Calculated properties

With HSE06@PBE, we obtain for Ca$_3$AsCl$_3$ (space group Pm$\bar{3}$m) a theoretical widest DOS gap near the Fermi level E$_F$ of 2.909 eV and a theoretical HOMO-LUMO gap of 2.909 eV.
Calculations on the neutral H interstitial (H$_{i}$) in Ti$_2$CN (space group R$\bar{3}$m) (28-atom supercell) with DFT-PBE yield a density of states within about 0.4 eV of the Fermi energy of 0.322 states/eV per atom.
With SevenNet-l3i5 (machine-learned potential), we obtain for the (11$\bar{2}$0) face of lithium bismuth niobium oxide (Li$_2$BiNbO$_6$) (space group R$\bar{3}$) (slab thickness = 5.3 Å) a surface energy of 0.7 J m⁻².
With r2SCAN+D3(BJ), we obtain for a 2D sheet of HfPtS$_2$Se$_2$ (space group Pm) (thickness of 2 layers) an energy of cleavage of 0.4 J m⁻².
With DFT (LDA), we obtain for a neutral O vacancy (V$_{O}$) (next to 1 As and 1 Si) in As$_2$Si$_3$O$_9$ (space group P6$_3$/m) (28-atom supercell) a theoretical widest DOS gap near the Fermi level E$_F$ of 3.428 eV and a theoretical HOMO-LUMO gap of 3.428 eV.
Calculations on Si substituting for Ga (Si$_{Ga}$) (site 4 of 4) in Ga$_4$TeSe$_3$ (space group P3m1) (dopant: Si, 25%) with PBE+D3(BJ) (remark: doubtful) yield a net magnetic moment of the simulation cell (spin only) of 0.108 Bohr magnetons and a maximum atom-resolved spin moment of 0.021 Bohr magnetons.
With DFT-PBE, we obtain for the (0001) face of beta-MoSi$_2$ (slab thickness = 6.6 Å) a WF of 4.2 eV. Experimentally, MoSi2 (I4/mmm) has a work function of 4.5 eV (approximate mid-value of reported values).
With EAM (force field), we obtain for Ni$_2$Cu$_3$ intermetallic (space group C2/m) a Voigt–Reuss–Hill shear modulus of 69.23 GPa, a Young's modulus E in the Hill approximation of 176.3 GPa, a VRH Poisson's ratio of 0.274, a v$_L$ (polycrystal) of 4.986 km s⁻¹, an aggregate shear-wave velocity V$_S$ of 2.784 km s⁻¹ and a Debye temperature from elastic constants of 409.4 K.
Calculations on AuGaGeTeSe$_3$ (space group P1) with MACE-MPA-0 (machine-learned potential) yield a mean atomic volume of 28 Å3/atom.
With SevenNet-l3i5+D3(BJ) (machine-learned potential), we obtain for Bi$_2$Sb$_2$SeTe$_5$ (space group Cm) an enthalpy of formation of -0.2 eV per atom.
Calculations on a neutral C antisite on the Si site (C$_{Si}$) (site 2 of 2) in TiSiC$_2$ (space group P3m1) (32-atom supercell) with DFT-HSE06 yield a theoretical widest DOS gap near the Fermi level E$_F$ of 1.677 eV and a theoretical HOMO-LUMO gap of 1.677 eV.
Calculations on a film with its surfaces parallel to the (11$\bar{2}$0) planes of cadmium sulfide (CdS) (slab thickness of about 8 Å) with BLYP yield a theoretical band gap of 1.9 eV.
With DFT-HSE06, we obtain for the (100) surface of Ge5Si (space group Imm2) (6.0 Å film, hydrogen-capped) an electron affinity χ of 2.9 eV.
Calculations on Ga substituting for Zn in ZnSnO3 (space group R3c) (1 in 8) with MACE-MPA-0 (machine-learned potential) yield a ΔE$_{sub}$ of -0.8 eV.
With vdW-DF-C09, we obtain for the (001) face of titanium nickel germanide (TiNiGe) (space group Pnma) (slab thickness = 7.1 Å) (remark: doubtful: it includes the strain energy of another functional's geometry) a surface energy of 2.8 J m⁻².
Calculations on the (11$\bar{2}$0) face of Al$_3$NPAs (space group P3m1) (slab thickness = 3.7 Å) with DFT-r2SCAN yield an ionization energy of 5.8 eV.
With DFT-PBEsol, we obtain for a neutral Li antisite on the Hg site (Li$_{Hg}$) (14-fold site) in lithium magnesium mercury germanide (Li$_4$MgHg$_2$Ge) (space group R3m) (32-atom supercell) an average outward movement of the atoms coordinating the defect site of 0.004 Å and a greatest distance moved by any host atom of 0.104 Å.
Calculations on B substituting for C in rock-salt TaC (space group Fm-3m) (1 in 16) with DFT-PBE yield a length of lattice vector a of 4.486 Å, a ⟨d$_{NN}$⟩ (dopant site, 6-fold coordination) of 2.249 Å and a change in average atomic volume of 0.520 %.
Calculations on the (001) surface of eta-AuSn4 (space group Ccce) (13.1 Å film) with DFT-PBE (remark: doubtful) yield a density of states within about 0.2 eV of the Fermi energy of 0.523 states/eV per atom.
With TPSS, we obtain for barium strontium titanium oxide (Ba$_2$SrTi$_3$O$_9$) (space group P3m1) (remark: doubtful: it includes the strain energy of another functional's geometry) a mixing enthalpy with respect to R3m BaTiO$_3$ and R3m SrTiO$_3$ of 4.753 meV per atom.
With r2SCAN+D3(BJ), we obtain for rock-salt GeC a density of states within about 0.2 eV of the Fermi energy of 0.396 states/eV per atom and a mean carrier speed at the Fermi energy of 7.155 10⁵ m/s.
With DFT (LDA), we obtain for Bi substituting for Ge (Bi$_{Ge}$) in Si$_2$CGe (space group P3m1) (1/9 substitution) (remark: doubtful: it includes the strain energy of another functional's geometry) a ΔE$_{sub}$ of 2.7 eV.
Calculations on Cd$_5$SeTe$_4$ (space group Cm) with PBE+D4 yield a mean atomic volume of 34 Å3/atom.
With DFT-PBEsol, we obtain for the (100) face of nickel cobalt silicide (NiCo$_2$Si$_6$) (space group Immm) (slab thickness = 5.7 Å) a mean nearest-neighbour (NN) spacing of 2.285 Å, a film thickness (nucleus to nucleus) of 3.759 Å and a minimum distance between any two atoms of 2.271 Å.
With DFT (LDA), we obtain for Cd3Br5Cl (space group Cm) an orientationally averaged effective hole mass (harmonic average) of 0.863 m_0, a highest Gamma-point phonon wavenumber of the calculated cell of 214.9 cm⁻¹ and a mixing enthalpy with respect to R$\bar{3}$m CdCl$_2$ and R$\bar{3}$m CdBr$_2$ of 2.481 meV per atom.
With PET-OMAD-S (machine-learned potential), we obtain for a neutral Te antisite on the S site (Te$_{S}$) (site 1 of 2) in Pb$_4$S$_2$SeTe (space group P2/m) (32-atom cell, chemical potentials of the pure elements) an E$_{form}$ of 0.8 eV.
With DFT-r2SCAN, we obtain for the (010) surface of TaNbN2 (space group Pmm2) (10.3 Å film) a WF of 4.4 eV.
Calculations on the (010) surface of HfTiS4 (space group Cmmm) (16.8 Å film) with DFT-r2SCAN yield an ionization energy of 6.5 eV.
Calculations on a sheet of Mg4H2O5 (space group P-3m1) (1 layer) with r2SCAN+rVV10 yield an electron affinity χ of 0.6 eV.
With DFT-PBE, we obtain for the (100) surface of B3N2As (space group C2/m) (10.8 Å film) a surface energy of 0.2 J m⁻².
Calculations on HgZn$_3$TeSe$_3$ (space group Cm) with DFT-PBEsol yield an enthalpy of formation of -0.5 eV per atom.
With HSEsol, we obtain for the (111) face of Si-I (6.3 Å slab, dangling bonds saturated with H) a theoretical band gap of 2.0 eV. When bulk Si (Fd-3m) is measured, the band gap is 1.17 eV (0 K).